Computed values

Ga2Sc2Y2O (space group I4/mmm) (temperature: 300, mass of: Y, mass: 45.0) was studied in Boltzmann equation in r²SCAN, with Y's mass set to 45, where its r²SCAN BTE mode-averaged phonon linewidth normalized by frequency at room temperature with mass substitution on one element equals 0.71 %, its share of κ_lat due to interband phonon tunnelling at room temperature (r2SCAN, Boltzmann equation, mass substitution on one element) equals 1.38 %, its four-phonon scattering fraction for heat-carrying modes at room temperature from the Boltzmann transport equation with r2SCAN and an altered atomic mass for one element equals 12.6 % and its phonon mean free path at 50% cumulative lattice thermal conductivity at room temperature (BTE, r2SCAN, one element's mass changed) equals 30.9 nm.
Within Boltzmann equation in r²SCAN, with Mg's mass set to 112.4, MnMg3Te4 (space group P-4m2) (temperature: 300, grain: 50, mass of: Mg, mass: 112.4) is found to have a r²SCAN BTE mode-averaged phonon linewidth normalized by frequency at room temperature with mass substitution on one element of 1.20 %, a share of κ_lat due to interband phonon tunnelling at room temperature (r2SCAN, Boltzmann equation, mass substitution on one element) of 1.07 %, a four-phonon scattering fraction for heat-carrying modes at room temperature from the Boltzmann transport equation with r2SCAN and an altered atomic mass for one element of 17.9 % and a phonon mean free path at 50% cumulative lattice thermal conductivity at room temperature (BTE, r2SCAN, one element's mass changed) of 166.2 nm.
MnCd3Te4 (space group Pmm2) (temperature: 300, mass of: Cd, mass: 24.3) was studied in Boltzmann equation in r²SCAN, with Cd's mass set to 24.3, where its r²SCAN BTE mode-averaged phonon linewidth normalized by frequency at room temperature with mass substitution on one element equals 1.62 %, its share of κ_lat due to interband phonon tunnelling at room temperature (r2SCAN, Boltzmann equation, mass substitution on one element) equals 1.10 %, its four-phonon scattering fraction for heat-carrying modes at room temperature from the Boltzmann transport equation with r2SCAN and an altered atomic mass for one element equals 25.5 % and its phonon mean free path at 50% cumulative lattice thermal conductivity at room temperature (BTE, r2SCAN, one element's mass changed) equals 216.1 nm.
Ga4Ca2Si5O18 (space group Cccm) (temperature: 300, mass of: Ga, mass: 27.0) was studied in Boltzmann equation in r²SCAN, with Ga's mass set to 27, where its r²SCAN BTE mode-averaged phonon linewidth normalized by frequency at room temperature with mass substitution on one element equals 1.99 %, its share of κ_lat due to interband phonon tunnelling at room temperature (r2SCAN, Boltzmann equation, mass substitution on one element) equals 19.99 %, its four-phonon scattering fraction for heat-carrying modes at room temperature from the Boltzmann transport equation with r2SCAN and an altered atomic mass for one element equals 20.1 % and its phonon mean free path at 50% cumulative lattice thermal conductivity at room temperature (BTE, r2SCAN, one element's mass changed) equals 44.6 nm.